Simulation summary

| Formula | Symmetry | Theory | Result |
|---|---|---|---|
| La5Ag2C2 | Pbam | r²SCAN | La 5d PDOS per atom integrated over occupied states 2.1; centroid of the occupied La 5d PDOS (E_F = 0) -1.52 eV; La 4f PDOS per atom integrated over occupied states 0.1; centroid of the occupied La 4f PDOS (E_F = 0) -1.56 eV; Ag 4d PDOS per atom integrated over occupied states 9.7; centroid of the occupied Ag 4d PDOS (E_F = 0) -5.03 eV |
| CrZrVO6 | P42nm | r²SCAN+U | O 2p PDOS per atom integrated over occupied states 4.9; occupied O 2p band center relative to the valence band maximum -3.39 eV |